DFT results

1. NbCl5 on NbSi2(10-12) with Si termination and an Cl precoverage of 7.8 per nm², in-plane cell area 1.53 nm²: optB88-vdW//rev-vdW-DF2 (remark: the same calculation in rev-vdW-DF2 missed its lab check on clean surfaces; the surface itself rearranges; the layer has a lower arrangement that the search missed) adsorption energy (negative values indicate binding) -0.62 eV
2. elementary step *CH3OH → *CH3O + *H on Ir(211) in the presence of 1.6 adsorbed MeCp per nm², in-plane cell area 1.82 nm²: r2SCAN+rVV10//rev-vdW-DF2 (remark: the same calculation in rev-vdW-DF2 missed its lab check on clean surfaces' barriers; the clean surface's cell may differ in width) difference in gas-referenced transition-state energy between the covered and clean surfaces (covered − clean) 0.02 eV